First-principles data

According to ωB97X-D3(BJ), the transition state of the gas-phase reaction Si(CH3)3(NHSi(CH3)3) + B(OH)(OSiH3)2 → Si(CH3)3(OB(OSiH3)2) + Si(CH3)3(NH2) (singlet path; second reactant: a molecular model of boron's hydroxyl; surface modeled: silica) has a r_Si–N (breaking bond) of 1.88 Å, a breaking-bond Si-N MBO of 0.79, a r_H–O (breaking bond) of 1.65 Å, a breaking-bond H-O MBO of 0.08, an interatomic distance R(Si-O) of the incipient bond of 2.35 Å and a MBO of the forming Si–O bond of 0.25.